First-principles data

When the reaction Ru(tmm)(CO)3 → C7H5O3Ru* + H* (by C-H scission; Ru(tmm)(CO)3 = tricarbonyl(trimethylenemethane)ruthenium) at a full inhibitor layer of imidazole (bound by imidazole → C3H3N2* + ½ H2; 4.4 per nm²), less one molecule per cell, on clean (0001) surface of ruthenium (1.57 nm² periodic slab model) is calculated with optB88-vdW//r²SCAN+rVV10 (remark: not checked against measurements), the reaction energy (from the separated reactants to the adsorbed products) is -0.72 eV.

When the reaction Hf(OtBu)4 → Hf(OtBu)3* + OtBu* (with one of the surface's OH pulled off it and onto the Hf in the product's settled form; Hf(OtBu)4 = tetrakis(tert-butoxo)hafnium) on amorphous InGaZnO4 with 6.9 OH per nm² (2.33 nm² cell) is calculated with ωB97M-V//r²SCAN+rVV10 (remark: not checked against measurements; one patch of a glass that a learned potential made; the slab has a lower form), the reaction energy (from the separated reactants to the adsorbed products, with the surface annealed) is -1.92 eV.